Computed values

Formula, Space group, Case, Functional, Remark, Result
the intermediate in the aqueous cleavage of the Si-H bond of SiH(SiH3)2-H (a cluster model of silicon) by NH3, -, "3 further explicit waters, etchant at 1 mol/L, direct path with no adduct; at this point: with the bond broken and a new group on the center", B3LYP-D4/C-PCM, -, Si-H distance (bond to the leaving group) 3.570 Å; Si-N distance (new bond) 1.828 Å; angle between the new bond and the bond to the leaving group 40 degrees
missing oxygen atom in amorphous Ga-Zn oxide with an Ga-to-Zn atomic ratio of 1:2, -, mean of the samples, DD-PBE0 + transition-state theory with r2SCAN prefactors, a learned potential made the glass; not checked against measurements, "log10 of the defect's diffusivity in cm²/s (charge +2, at 100 °C) -21.9; log10 of the defect's diffusivity in cm²/s (charge +2, at 200 °C) -17.4; log10 of the defect's diffusivity in cm²/s (charge +2, at 300 °C) -14.6; log10 of the defect's diffusivity in cm²/s (charge +2, at 400 °C) -12.6"
surface reaction SiCl₃F_ads → SiCl₃_ads + F_ads on tetragonal MoSi₂(110) terminated by both Mo and Si atoms, -, -, harmonic transition-state theory on RPBE//rev-vdW-DF2, "only an estimate, as no saddle converged", "log10 of the forward rate constant in s⁻¹ (200 °C) 3.9; log10 of the forward rate constant in s⁻¹ (300 °C) 5.5; log10 of the forward rate constant in s⁻¹ (400 °C) 6.6; log10 of the backward rate constant in s⁻¹ (300 °C, per site at unit coverages) 7.2; log10 of the reaction probability per collision from the gas (300 °C) -8.1"
amorphous In-Ga oxide (In:Ga = 2:1), -, "O atom (bonded to 2 In and 1 Ga; 3.40 Å from the defect) at an O vacancy holding two H (charge +2; as one H on metal and a hydroxyl; the missing O was bonded to 3 In and 1 Ga; nearest metals In at 2.1 Å, Ga at 2.1 Å, In at 2.4 Å, In at 2.6 Å and In at 3.3 Å)", HSE06 on r2SCAN geometries, such values missed their lab check; a learned potential made the glass, quadrupole coupling C_Q of ¹⁷O 4.42 MHz
amorphous TiO2 with 4.1 OH per nm², -, "reaction Ru(tmm)(CO)3 → Ru(tmm)(CO)2* + CO (Ru(tmm)(CO)3 = tricarbonyl(trimethylenemethane)ruthenium) at a full inhibitor layer of pyridine (bound by pyridine + H* → C5H6N*; 1.4 per nm²), less one molecule per cell,, 1.46 nm² cell, gas at 10 Pa", transition-state theory on r2SCAN+rVV10, not checked against measurements; an unconfirmed saddle; one patch of a glass that a learned potential made; with estimated vibrations, "log10 of the net rate per site in s⁻¹, ignoring competing reactions (150 °C) -14.3; log10 of the net rate per site in s⁻¹, ignoring competing reactions (250 °C) -11.7; log10 of the net rate per site in s⁻¹, ignoring competing reactions (350 °C) -10.0"
"cleavage of hydrogen from surface-bound CH₃CHCHC, with CH₂CHCHC and H both staying adsorbed, on Mo₃Si(110) terminated by silicon", -, -, rev-vdW-DF2, this method missed its lab check, activation barrier from the adsorbed reactant 1.15 eV
non-crystalline HfO₂ carrying 6.7 OH per nm² of surface, -, "Cl atom (bonded to Mo, and to Hf of the surface; accepting an H bond from O) of intact adsorbed MoOCl4, adsorbed at a surface density of 0.84 × 10¹⁴ per cm²", HSE06 ΔSCF on r2SCAN+rVV10 geometries, "not checked against measurements; one small patch, and a learned potential made the glass; at best metastable, as a reacted form is lower; a bond of the surface opens", core-level Cl 2p3/2 binding-energy shift (relative to Cl bonded to Mo in gaseous MoOCl4) -2.53 eV
tetragonal HfSiO₄, I4₁/amd, "V(O)-V(Hf) associate, charge-state-specific ground-state geometry", HSE06, not checked against measurements, lowest principal value of the elastic dipole (positive if it expands the crystal) (charge 0) -3.7 eV; middle principal value of the elastic dipole (positive if it expands the crystal) (charge 0) 11.1 eV; highest principal value of the elastic dipole (positive if it expands the crystal) (charge 0) 22.2 eV
Cl_O defect in a-In-Ga-O (In/Ga = 1/1), -, averaged across sites, HSE06, a learned potential made the glass; not checked against measurements, "reaction energy of filling the O vacancy (negative if favourable) (from ½Cl2, charge +2 when empty and +1 when filled, Fermi level at the conduction band minimum) -1.80 eV"
amorphous Si3N4 with 4.3 NH2 and 4.3 NH per nm², -, "1,2,4-triazole adsorbed, 1.16 nm² cell", transition-state theory on ωB97M-V//r2SCAN+rVV10, not checked against measurements; one patch of a glass that a learned potential made; the slab has a lower form, Arrhenius activation energy of molecular desorption (250 °C) 1.01 eV; log10 of the rate constant of molecular desorption in s⁻¹ (150 °C) 5.1; log10 of the rate constant of molecular desorption in s⁻¹ (250 °C) 7.5; log10 of the rate constant of molecular desorption in s⁻¹ (350 °C) 9.0; log10 of the rate constant of molecular desorption in s⁻¹ (450 °C) 10.1
shorted metal-ferroelectric-metal structure of Pca2_1 Hf₀.₅Zr₀.₅O₂(001) with W(110) as top and bottom electrodes, -, "8 cation planes thick, ordered alloy, bcc W strained to fit the film, abrupt single-domain model, polarization counted from cubic fluorite, with 1 O removed for each outermost cation at its top interface, polarized toward the top interface", LDA on r2SCAN+rVV10 geometries, not checked against measurements; includes any change in the interface's reconstruction, "energy change from the stoichiometric interface (relative to O2 at 0 K, uncorrected) 5.05 eV per O removed"
"gallium- and yttrium-codoped wurtzite AlN, with 4.17% and 4.17% of cation sites occupied, respectively", -, "fully relaxed, single Al₄₄Ga₂Y₂N₄₈ SQS", r2SCAN+rVV10, -, effective coordination number of N 3.9; mean bond length of N 1.900 Å
zinc-blende GaAs, F-43m, interstitial W, HSE06, "a lower state may be missing; spin-orbit coupling matters here, and is left out; less sure for a partly filled d or f shell; a charge may not be stable; this method missed its lab check", transition level above valence band (+3/+2) 0.03 eV; transition level below conduction band (+3/+2) 1.33 eV
wet-etch step in which HF and H₃O⁺ in water jointly break the Si-O bond of the SiO₂ cluster model SiF₃-OSi(OH)F₂, -, "reactants plus 3 explicit H2O, preformed etchant complex conc. 1 M, associative mechanism", r2SCAN-D4/SMD//B3LYP-D4, this method missed its lab check, "Gibbs energy of the reactant complex relative to the separated reactants (25 °C) 24.4 kJ/mol; Gibbs energy of the first transition state relative to the separated reactants (Si-F forms, 25 °C) 37.1 kJ/mol; Gibbs energy of the first intermediate relative to the separated reactants (adduct, 25 °C) 15.4 kJ/mol; Gibbs energy of the second transition state relative to the separated reactants (Si-O forms, 25 °C) 32.4 kJ/mol; Gibbs energy of the second intermediate relative to the separated reactants (adduct, 25 °C) 24.9 kJ/mol; Gibbs energy of the third intermediate relative to the separated reactants (adduct, 25 °C) 29.6 kJ/mol"
"wurtzite AlN with La on 8.33% of the cation sites, with the dopants filling whole columns along c", -, "stress-free, Al44La4N48 cell", r²SCAN, the same calculation in r2SCAN+rVV10 missed its lab check, electromechanical coupling kt² 2.7 %
substrate-free alpha-Ga₂O₃ film (R3̄c corundum) with (011̄2) orientation and 6 layers of cations, -, "indices based on a 5.0 × 5.0 × 13.4 Å unit cell, bare surfaces", r2SCAN+rVV10, this method missed its lab check, "change from the bulk in the spacing between cation layers 1 and 2 (counted from the surface, mean of both faces) -10.0 %; change from the bulk in the spacing between cation layers 2 and 3 (counted from the surface, mean of both faces) 3.2 %; change from the bulk in the spacing between cation layers 3 and 4 (counted from the surface, mean of both faces) -2.4 %"
Si–O bond cleavage in Si(OSiH₃)(OH)F-OSiH₃ (a cluster model of SiO₂) by HF₂⁻ in aqueous solution, -, "associative attack at 1 molar etchant, with 3 more water molecules included explicitly", DLPNO-CCSD(T)/CBS//B3LYP-D4 plus ωB97M-V/SMD solvation, this method missed its lab check, "Gibbs energy barrier at 25 °C (largest rise from the reactants or any minimum reached first) 49.3 kJ/mol; log10 of the Eyring rate per bond in s⁻¹ (25 °C, 1 mol/L of etchant) 4.1"
gas-phase reaction AlCl2(NHEt) → AlHCl2 + HN=CHMe, -, -, PBE0-D3(BJ), not checked against measurements, reaction enthalpy at 298 K 187.8 kJ/mol; reaction entropy at 298 K and 1 bar 159 J/(mol K)
gas-phase dissociation Zn(OH)(Me-amd) → Zn(OH) + Me-amd, -, "Me-amd: N,N'-dimethylacetamidinato", r2SCAN-D4//ωB97X-D3(BJ), not checked against measurements, bond dissociation energy at 0 K 3.43 eV
Σ83 (735)[11-2] symmetric tilt grain boundary in bcc W, -, -, r²SCAN, not checked against measurements, "work of separation to the crystal's plain, relaxed faces 5.02 J/m²; work of cleaving the perfect crystal on the boundary's planes 7.75 J/m²"
"a 6-atom W cluster on TiN(111), with a full layer of O in the places of the next N", -, "lowest form found, unreacted with the surface", r2SCAN+rVV10, this method missed its lab check; an idealized termination, binding energy per atom against isolated adatoms (positive if bound) 1.44 eV; energy to detach one atom as an isolated adatom 2.34 eV; energy per atom relative to the bulk metal 3.04 eV; binding energy per atom against free atoms (positive if bound) 5.31 eV
a 5-atom W cluster on Ti(0001), -, unreacted with the surface, RPBE, the same calculation in r2SCAN+rVV10 missed its lab check; the slab's magnetism may be an artefact, energy of the heaped or upright form less the flat-lying form 0.81 eV
"fluorine-on-oxygen substitutional defect in InGaZnO₄ (amorphous, low density, 4.75 g/cm³)", -, "where the host O had bonds of 1.83 Å to Ga, 2.00 Å to Zn and 2.06 Å to In", HSE06 (relaxed in HSE06), a learned potential made the glass; not checked against measurements; one site in one model; includes a lasting rearrangement of the glass, transition level below conduction band (+1/-1) -0.01 eV
sapphire (Al₂O₃), -, "V(O)-Mg(Al) associate, charge-state-specific ground-state geometry", r²SCAN, not checked against measurements, relaxation volume (charge 0) 3.4 Å³
Ru vacancy on the Al/Ru-terminated (110) surface of Os₂Al₃-type Ru₂Al₃, -, non-reconstructed surface, PBEsol, the same calculation in r2SCAN missed its lab check on pure metals' adatoms; a lower path may exist; this ideal face wouldn't be stable in equilibrium; uses lower magnetic states in which it wasn't relaxed, "migration barrier (across [-110]) 2.70 eV; activation energy of diffusion, formation plus migration (across [-110], stoichiometric crystal at 300 °C) 3.13 eV"
amorphous In-Zn oxide (In:Zn = 2:1), -, "In atom (neighbours O at 2.08, 2.08, 2.16 and 2.29 Å; H at 1.81 Å; nearest metal In at 2.99 Å; 1.81 Å from the defect) at an O vacancy holding one H (charge 0; as H on metal; the missing O was bonded to 3 In; nearest metals In at 1.7 Å, Zn at 2.4 Å, In at 2.5 Å, Zn at 2.5 Å and Zn at 3.2 Å)", HSE06 on r2SCAN geometries, a learned potential made the glass; the structure isn't a minimum in HSE06; it may ionize in a larger cell; this form is never the stable one in HSE06, net s spin on the atom (in its PAW sphere) -0.005 electrons; net p spin on the atom (in its PAW sphere) 0.003 electrons; net d spin on the atom (in its PAW sphere) 0.010 electrons
gas-phase dissociative electron attachment e⁻ + InH2(OEt) → InH(OEt)⁻ + H, -, -, r2SCAN-D4//ωB97X-D3(BJ), not checked against measurements, thermochemical threshold energy at 0 K 1.04 eV
Si₃N₄-covered Si(111), -, N atom (bonded to 3 Si at 1.62 to 1.75 Å; 5.5 Å into the amorphous Si3N4 from the interface) in a stack, r2SCAN ΔSCF on HSE06 geometries, atoms' shifts narrowly missed their lab check; one small model of the interface, core-level N 1s binding-energy shift (relative to the mean line inside the amorphous Si3N4) 0.05 eV
"loss of one H atom from adsorbed Mo(OH)Cl₄ to the Mo(321) surface, leaving MoOCl₄* and H*", -, -, optB88-vdW//rev-vdW-DF2, this method puts whole depositions too far uphill, reaction energy (each species adsorbed separately) -1.05 eV
diffusion of the Si self-interstitial along the (111) twin boundary in MnP-type NiSi, -, -, PBEsol, not checked against measurements, "migration barrier (along [1-10]) 1.68 eV; migration barrier (in the plane, perpendicular to [1-10]) 1.77 eV"
Fe2P-type Pd₂Ge, -, at the r2SCAN equilibrium geometry, PBEsol + Boltzmann transport with a constant mean free path, the same calculation in r2SCAN missed its lab check; the mean Hall coefficient's sign depends on the scattering that is assumed, ordinary weak-field Hall coefficient at 295 K (negative if electron-like) (field along a) 4.90 ×10⁻¹⁰ m³/C; ordinary weak-field Hall coefficient at 295 K (negative if electron-like) (field along c) -3.10 ×10⁻¹⁰ m³/C; ordinary weak-field Hall coefficient at 295 K (negative if electron-like) (averaged over directions) 2.23 ×10⁻¹⁰ m³/C
"polar o-phase HfO₂ with Zr replacing 50% of the cations plane by plane, in adjacent cation planes normal to its b axis", -, "zero stress, Hf₁₆Zr₁₆O₆₄ supercell, homogeneous polarization switching via the tetragonal phase", PBEsol, the same calculation in r2SCAN+rVV10 missed its lab check; real films switch at far lower fields, intrinsic coercive field from the path's steepest slope (forward) 14.4 MV/cm; intrinsic coercive field from the path's steepest slope (backward) 14.4 MV/cm